First-principles data

When a free-standing (100) film of 6 cation layers cut from β (C2/m) Ga2O3 (indexed on a 12.2 × 3.0 × 5.8 Å cell, 2×1 cell, with 5 H2O taken up on each face per 35 Å² cell) is calculated with r2SCAN+rVV10 (remark: not checked against measurements), the energy relative to the bulk β (C2/m) phase and free H2O at 0 K is -181.0 meV per cation.